DFT results

SG4 gives an In-on-Mg substitution in SrMg2Cu2Sn2 (R-3m, #166) (substituted fraction x = 1/8) an average DOS within approximately ±0.4 eV of the Fermi level of 0.268 states/eV per atom.
HSE06 gives TaCo6Al5 (Cmmm, #65) an average DOS within approximately ±0.4 eV of the Fermi level of 0.311 states/eV per atom, a spin polarisation of the electronic states near the Fermi level of 5.63 % and a largest local magnetic moment (spin contribution) of 0.970 μ_B.
AM05 predicts that the neutral H interstitial in hexagonal NbB2 (24 atoms/cell) has an average DOS within approximately ±0.4 eV of the Fermi level of 0.329 states/eV per atom.
r²SCAN gives a neutral Cu-site vacancy in Ti2MnRh2CuGa2 (P-4m2, #115) (32 atoms/cell) an average DOS within approximately ±0.4 eV of the Fermi level of 0.399 states/eV per atom.
SOGGA gives a neutral Si-site vacancy (next to 8 Co and 2 Ni) in Co3NiSi2 (Pmn21, #31) (24 atoms/cell) an average DOS within approximately ±0.4 eV of the Fermi level of 1.005 states/eV per atom, a spin polarisation of the electronic states near the Fermi level of -30.19 %, a net spin magnetic moment per cell of 8.426 μ_B and a largest local magnetic moment (spin contribution) of 0.960 μ_B.
r²SCAN predicts that a Cd-on-vanadium substitution in L12 VPd3 (substituted fraction x = 1/8) has an average DOS within approximately ±0.4 eV of the Fermi level of 0.861 states/eV per atom, a spin polarisation of the electronic states near the Fermi level of 49.24 % and a largest local magnetic moment (spin contribution) of 1.739 μ_B.
r²SCAN predicts that an Al-on-Co substitution (next to 4 Mn and 8 Ni) in MnFeCo2Ni4 (P4/mmm, #123) (substituted fraction x = 1/8) has an average DOS within approximately ±0.4 eV of the Fermi level of 0.543 states/eV per atom, a spin polarisation of the electronic states near the Fermi level of -45.08 %, a net spin magnetic moment per cell of 49.52 μ_B and a largest local magnetic moment (spin contribution) of 3.532 μ_B.
r²SCAN gives CoZn8 (P-62m) an average DOS within approximately ±0.4 eV of the Fermi level of 0.332 states/eV per atom, a spin polarisation of the electronic states near the Fermi level of -30.23 % and a largest local magnetic moment (spin contribution) of 1.383 μ_B.
r²SCAN gives a Cu-on-Rh substitution in MgZrRh (Pnma, #62) (substituted fraction x = 1/8) an average DOS within approximately ±0.4 eV of the Fermi level of 0.585 states/eV per atom.
PBEsol predicts that PtBi2 (P-3m1, #164) has an average DOS within approximately ±0.4 eV of the Fermi level of 0.567 states/eV per atom.
r²SCAN gives a Hf-on-Zr substitution (next to 10 Ge) in Zr4GaGe7 (C2, #5) (substituted fraction x = 1/16) an average DOS within approximately ±0.4 eV of the Fermi level of 0.226 states/eV per atom.
HSE12s predicts that Mg2Sc6C (Fm-3m) has an average DOS within approximately ±0.4 eV of the Fermi level of 0.715 states/eV per atom.
WC gives Nb5Si3 (Fmmm, #69) an average DOS within approximately ±0.4 eV of the Fermi level of 0.431 states/eV per atom.
HSE06 gives Ag2Cu4O7F (P1, #1) (middle dopant pair) an average DOS within approximately ±0.4 eV of the Fermi level of 0.225 states/eV per atom.
SG4 predicts that Nb3WS8 (Cm, #8) has an average DOS within approximately ±0.4 eV of the Fermi level of 0.554 states/eV per atom.
r²SCAN gives an Au-on-Pd substitution (site 2 of 2) in Ti3Pd4Ag (Pmma, #51) (substituted fraction x = 1/16) an average DOS within approximately ±0.4 eV of the Fermi level of 0.704 states/eV per atom, a spin polarisation of the electronic states near the Fermi level of 18.21 %, a net spin magnetic moment per cell of 7.516 μ_B and a largest local magnetic moment (spin contribution) of 0.780 μ_B.